Simulation summary

## θ-Al2O3 (C2/m), neutral H interstitial, 60-atom cell, O-rich
SevenNet-0 (machine-learned potential) results
formation energy: 0.81 eV

## Li<sub>2</sub>Si (R-3m), neutral V<sub>Li</sub> defect (13-fold site), 24-atom host supercell, Si-rich regime
PBEsol results
formation energy: 0.91 eV

## TaSiC<sub>2</sub> (P6<sub>3</sub>mc), neutral V<sub>Ta</sub> defect, 32-atom host supercell, chemical potentials taken from the elemental phases
PBEsol results
formation energy: 3.82 eV

## AlTaN<sub>2</sub>O (Cc), neutral V<sub>N</sub> defect (next to 1 Al and 2 Ta), 40-atom host supercell, chemical potentials taken from the elemental phases
r²SCAN results
remark: doubtful: it includes the strain energy of another functional's geometry
formation energy: 4.87 eV

## L12 Ni3Fe (Pm-3m), neutral H interstitial, 32-atom cell, Fe-rich
LDA results
formation energy: -0.23 eV

## GeSi<sub>2</sub>N<sub>4</sub> (P2<sub>1</sub>/m), neutral V<sub>N</sub> defect (site 3 of 4), 28-atom host supercell, chemical potentials taken from the elemental phases
PBEsol results
formation energy: 4.63 eV

## In<sub>4</sub>Te<sub>2</sub>SeS (P3m1), neutral V<sub>Te</sub> defect (site 2 of 2), 32-atom host supercell, chemical potentials taken from the elemental phases
vdW-DF2 results
remark: doubtful: it includes the strain energy of another functional's geometry
formation energy: 0.60 eV

## GaAlO3 (P1), neutral O vacancy (site 2 of 6), 30-atom cell, from the pure elements
MACE-MPA-0 (machine-learned potential) results
formation energy: 6.97 eV

## SnSi3CGe3 (Pmm2), neutral Si-on-Sn antisite, 32-atom cell, from the pure elements
PBEsol results
formation energy: -0.38 eV

## Ga<sub>2</sub>NP (R3m), neutral P<sub>i</sub> defect, 28-atom host supercell, chemical potentials taken from the elemental phases
PET-MAD-S 1.6 (machine-learned potential) results
formation energy: 1.84 eV

## Sc<sub>2</sub>InAlN<sub>4</sub> (P3m1), neutral V<sub>N</sub> defect (next to 1 Al and 3 Sc), 32-atom host supercell, chemical potentials taken from the elemental phases
PBEsol results
formation energy: 4.19 eV

## Pb<sub>2</sub>AlNbO<sub>6</sub> (Pm), neutral H<sub>i</sub> defect, 30-atom host supercell, chemical potentials taken from the elemental phases
r²SCAN results
formation energy: 1.33 eV

## Al5PAs4 (I-4), neutral As-on-Al antisite (next to 3 As and 1 P), 30-atom cell, from the pure elements
LDA results
remark: doubtful: it includes the strain energy of another functional's geometry
formation energy: 2.40 eV

## In<sub>3</sub>P<sub>2</sub>As (C222), neutral In<sub>i</sub> defect, 24-atom host supercell, chemical potentials taken from the elemental phases
PBE results
remark: doubtful
formation energy: 2.95 eV

## ZrTa<sub>3</sub>C<sub>4</sub> (Pm-3m), neutral V<sub>C</sub> defect (next to 6 Ta), 32-atom host supercell, chemical potentials taken from the elemental phases
PET-OMat-S (machine-learned potential) results
formation energy: 0.37 eV

## InAl<sub>2</sub>PAs<sub>2</sub> (Imm2), neutral V<sub>Al</sub> defect (next to 2 As and 2 P), 30-atom host supercell, chemical potentials taken from the elemental phases
PBE results
formation energy: 4.35 eV

## Zr2CS MAX phase (P63/mmc), neutral H interstitial, 32-atom cell, from the pure elements
LDA results
remark: doubtful: it includes the strain energy of another functional's geometry
formation energy: 0.74 eV

## Cu<sub>8</sub>O<sub>3</sub>S (P-42m), neutral V<sub>O</sub> defect (site 2 of 2), 24-atom host supercell, chemical potentials taken from the elemental phases
PBE results
remark: doubtful: it includes the strain energy of another functional's geometry
formation energy: 1.34 eV

## Ti<sub>2</sub>SO (Imm2), neutral V<sub>O</sub> defect, 32-atom host supercell, chemical potentials taken from the elemental phases
LDA results
remark: doubtful: it includes the strain energy of another functional's geometry
formation energy: 5.84 eV

## LaNi2Si (R-3m), neutral Si vacancy, 32-atom cell, from the pure elements
PET-OMat-S (machine-learned potential) results
formation energy: 3.24 eV

## W<sub>3</sub>MoS<sub>4</sub>Te<sub>4</sub> (P3m1), neutral V<sub>Te</sub> defect (site 3 of 4), 36-atom host supercell, chemical potentials taken from the elemental phases
rev-vdW-DF2 results
formation energy: 2.08 eV

## RuIr<sub>3</sub>O<sub>8</sub> (Cmmm), neutral V<sub>Ir</sub> defect (site 2 of 2), 24-atom host supercell, chemical potentials taken from the elemental phases
MACE-MPA-0 (machine-learned potential) results
formation energy: 2.46 eV

## In<sub>2</sub>GaAlAs<sub>4</sub> (R3m), neutral Ga<sub>As</sub> defect (next to 1 Al and 3 In), 32-atom host supercell, chemical potentials taken from the elemental phases
MACE-MPA-0 (machine-learned potential) results
formation energy: 1.40 eV

## Si5Ge3 (P1), neutral Ge vacancy (site 3 of 3), 32-atom cell, Ge-rich
PBEsol results
formation energy: 2.78 eV

## Sc2AlN3 (I4/mmm), neutral N vacancy (next to 4 Al and 2 Sc), 30-atom cell, from the pure elements
PET-OMat-S (machine-learned potential) results
formation energy: 2.97 eV

## PtZnGa<sub>2</sub>Al<sub>2</sub> (R3m), neutral V<sub>Ga</sub> defect (4-fold site), 24-atom host supercell, chemical potentials taken from the elemental phases
PBEsol results
formation energy: 1.24 eV

## Zn<sub>4</sub>ZrP<sub>2</sub>As<sub>2</sub> (P4/mmm), neutral As<sub>Zn</sub> defect, 36-atom host supercell, chemical potentials taken from the elemental phases
PBE results
formation energy: 1.78 eV

## InGa3Te2S2 (P3m1), neutral H interstitial, 32-atom cell, from the pure elements
PBE+D4 results
remark: doubtful: it includes the strain energy of another functional's geometry
formation energy: 1.07 eV

## marcasite-type RuP<sub>2</sub> (Pnnm), neutral P<sub>i</sub> defect, 24-atom host supercell, Ru-rich regime
r²SCAN results
formation energy: 6.19 eV

## ZnSiO<sub>3</sub> (Cm), neutral V<sub>O</sub> defect (site 1 of 6), 40-atom host supercell, chemical potentials taken from the elemental phases
PBE results
remark: doubtful: the cells may differ in a second way, such as a distortion that only some of them made, so their differences needn't come from the stated change
formation energy: 5.08 eV

## Sb<sub>2</sub>SSeI<sub>2</sub> (Pmn2<sub>1</sub>), neutral S<sub>i</sub> defect, 24-atom host supercell, chemical potentials taken from the elemental phases
LDA results
formation energy: 1.07 eV

## Ta<sub>2</sub>O<sub>5</sub> (C2/m), neutral V<sub>O</sub> defect (site 3 of 3), 28-atom host supercell, O-rich regime
PBE results
formation energy: 5.42 eV